When SrIrRhB2 (space group F222, No. 22) (1 + 1 superlattice) is calculated with r2SCAN meta-GGA, the volume is 15.3 Å³/atom. We ran DFT (PBEsol) on ZrTiSi4 (space group Amm2, No. 38) (1 + 1 superlattice) and found that its volume is 15.1 Å³/atom. We ran DFT (PBEsol) on SrAlBi2 (space group P4/mmm, No. 123) and found that its volume is 28.3 Å³/atom. When Ir2Rh4Al3Ga3 (space group Pmmm, No. 47) (2 + 2 superlattice) is calculated with r2SCAN meta-GGA, the volume is 13.4 Å³/atom.